Simulation summary

## isolated slab with 6 metal-atom layers built from bulk P21/c Hf<sub>0.5</sub>Zr<sub>0.5</sub>O<sub>2</sub> in the (010) orientation, Hf and Zr in alternate planes, with 2 H2O taken up on each face per 27 Å² cell
one-shot HSE06 on r²SCAN+rVV10 orbitals and geometries results
remark: not checked against measurements; sensitive to the arrangement of H; the k-mesh can miss a band edge
IP (average of both sides): 6.82 eV
average electron affinity (EA) of the top and bottom surfaces: 1.23 eV
computed band gap E<sub>g</sub> (counting any surface states): 5.6 eV

## a free-standing (111) film of 5 cation layers cut from polar orthorhombic (Pca21) ZrO2, polar axis c, with 1 HF taken up on each face per 46 Å² cell
one-shot HSE06 on r²SCAN+rVV10 orbitals and geometries results
remark: not checked against measurements; it may have no barrier to the lower form; sensitive to the arrangement of H; only metastable; the k-mesh can miss a band edge
ionization energy (IE) of the surface toward which the polarization points: 6.98 eV
IP (P⁻ surface): 8.47 eV
E<sub>vac</sub> − E<sub>CBM</sub> at the positive polar face: 2.69 eV
depth of the conduction band minimum below the vacuum level of the negative polar face: 4.17 eV
computed band gap E<sub>g</sub> (counting any surface states): 4.3 eV